Simulation summary

Task: estimate the PBEsol result for a thin (0001)-oriented layer of GaP (about 13 Å thick).
Answer: work function 4.40 eV

Q: What does optB88-vdW give for a thin (110)-oriented layer of CuZnO2 (about 8 Å thick ({110} on the underlying tetragonal axes), with Ge for the outermost Cu) (remark: doubtful: the run may have ended in a false, metastable or unconverged electronic or spin state)?
A: The work function is 4.95 eV.

Task: estimate the PBEsol result for the (1 1 0) NbP surface (I4_1md) (8.3 Å film).
Answer: work function 4.03 eV

Task: estimate the LDA result for the (100) surface of CoNiSi (Pnma) (9.8 Å film).
Answer: work function 4.67 eV

Task: estimate the WC result for the (1 0 0) BaAl4 surface (I4/mmm) (6.8 Å film).
Answer: work function 3.28 eV

Task: estimate the PBEsol result for the (0 1 0) ordered NiGe0.5Si0.5 surface (P2_1/m) (3.4 Å film).
Answer: work function 4.60 eV

Q: What does r²SCAN give for the (0001) C40 NbSi2 surface (11.0 Å film)?
A: The work function is 4.06 eV.
Experiment gives NbSi2 (P6222) a work function of 4.19 eV (298 K).

Q: What does r²SCAN give for the (11-20) ordered InP0.5As0.5 surface (R-3m) (3.9 Å film)?
A: The work function is 4.68 eV.

Q: What does PBEsol give for the (11-20) ordered MnS0.5Se0.5 surface (P3m1) (8.0 Å film) (remark: not the ground state)?
A: The work function is 4.67 eV.

Task: estimate the PBE result for the (0 1 0) InS surface (Pnnm) (21.4 Å film).
Answer: work function 4.44 eV

Q: What does LDA give for the (1 0 0) NbNiAl2 surface (I-4m2) (7.6 Å film)?
A: The work function is 3.92 eV.

Q: What does PBE give for a thin (001)-oriented layer of Ta2NbGe6 (about 14 Å thick ({0001} on the underlying hexagonal axes), with Ti for the outermost Ta)?
A: The work function is 4.15 eV.

Q: What does PBE+D3(BJ) give for a two-dimensional crystal of Zr2S2SeTe (Pm) (2 layers) (remark: doubtful)?
A: The work function is 4.92 eV.

Q: What does PBE give for the (110) surface of CoTi (Pm-3m) (8.3 Å film) (remark: doubtful)?
A: The work function is 3.96 eV.

Task: estimate the LDA result for the (11-20) In2CuIrSn2 surface (R-3m) (6.7 Å film).
Answer: work function 4.62 eV

Task: estimate the PBEsol result for the (0 1 0) Sb2Te3 surface (Immm) (6.3 Å film).
Answer: work function 4.05 eV
In experiments on Sb2Te3 (R-3m), the work function is 4.45 eV.